Simulation summary

With optB88-vdW, we obtain for a neutral W vacancy (site 2 of 4) in WSSe (Pm) (24-atom cell, from the pure elements) (remark: doubtful: it includes the strain energy of another functional's geometry) an E$_{form}$ of 5.0 eV.
Calculations on a neutral Hf-site vacancy in orthorhombic Hf$_{2}$AlTiC$_{4}$ (Pmmm, No. 47) (relative to the pure elements, supercell of 32 atoms) with DFT (PBE) (remark: doubtful: it includes the strain energy of another functional's geometry) yield an E$_{form}$ of 8.5 eV.
Calculations on a neutral Sc-site vacancy (site 2 of 2) in rhombohedral Sc$_{3}$Al$_{2}$N$_{5}$ (R$\bar{3}$m, No. 166) (relative to the pure elements, supercell of 40 atoms) with PET-OMat-S (machine-learned potential) yield an E$_{form}$ of 9.3 eV.
With PET-OMat-S (machine-learned potential), we obtain for a neutral Ga vacancy in GaAlO3 (R32) (40-atom cell, from the pure elements) an E$_{form}$ of 8.3 eV.
With PET-OMat-S (machine-learned potential), we obtain for a neutral Bi-on-Te antisite (next to 2 Sb) in monoclinic BiSb$_{3}$Te$_{6}$ (Cm, No. 8) (relative to the pure elements, supercell of 30 atoms) (remark: doubtful: it includes the strain energy of another functional's geometry) an E$_{form}$ of 0.1 eV.
Calculations on a neutral Cl-on-Br antisite in tetragonal K$_{2}$BrCl (P4/mmm, No. 123) (relative to the pure elements, supercell of 32 atoms) with DFT (PBEsol) yield an E$_{form}$ of -0.3 eV.
Calculations on a neutral interstitial O atom in rhombohedral RuRh (R$\bar{3}$m, No. 166) (Ru-rich case, periodic cell with 32 atoms) with DFT (PBE) yield an E$_{form}$ of 1.6 eV.
With DFT (PBEsol), we obtain for a neutral Ti-on-Pb antisite in orthorhombic Pb$_{2}$HfTiO$_{6}$ (Pmm2, No. 25) (relative to the pure elements, supercell of 30 atoms) an E$_{form}$ of -1.2 eV.
With DFT (PBE), we obtain for a neutral native Sb interstitial in orthorhombic Ga$_{3}$Sb$_{2}$As (Imm2, No. 44) (relative to the pure elements, supercell of 30 atoms) (remark: doubtful: it includes the strain energy of another functional's geometry) an E$_{form}$ of 3.8 eV.
Calculations on a neutral Ti-site vacancy (site 3 of 3) in orthorhombic Ti$_{2}$GeSi$_{3}$ (C222, No. 21) (relative to the pure elements, supercell of 24 atoms) with PW91 (remark: doubtful: it includes the strain energy of another functional's geometry) yield an E$_{form}$ of 3.6 eV.
Calculations on a neutral Sb-site vacancy (next to 3 Se and 3 Te) in rhombohedral Sb$_{2}$Se$_{2}$Te (R3m, No. 160) (relative to the pure elements, supercell of 35 atoms) with PET-OMAD-S (machine-learned potential) (remark: doubtful: it includes the strain energy of another functional's geometry) yield an E$_{form}$ of 1.4 eV.
Calculations on a neutral Ge-site vacancy (site 2 of 5) in orthorhombic SiGe$_{7}$ (Amm2, No. 38) (Si-rich case, periodic cell with 32 atoms) with DFT (PBE) (remark: doubtful) yield an E$_{form}$ of 2.3 eV.
With PET-OMat-S (machine-learned potential), we obtain for a neutral Ge-site vacancy in cubic Ge$_{3}$As$_{4}$ (P$\bar{4}$3m, No. 215) (Ge-rich case, periodic cell with 28 atoms) an E$_{form}$ of 0.7 eV.
With DFT (PBEsol), we obtain for a neutral Bi-on-Sb antisite (site 1 of 3) in a sheet of BiSb$_{3}$Se$_{6}$ (relative to the pure elements, supercell of 20 atoms) an E$_{form}$ of -0.3 eV.
Calculations on a neutral Li interstitial in Zr3TiO8 (I-42m) (24-atom cell, from the pure elements) with DFT (PBE) yield an E$_{form}$ of 0.7 eV.
Calculations on a neutral W vacancy in a sheet of WSe2 (36-atom cell, W-rich) with DFT (LDA) (remark: doubtful: it includes the strain energy of another functional's geometry) yield an E$_{form}$ of 5.8 eV.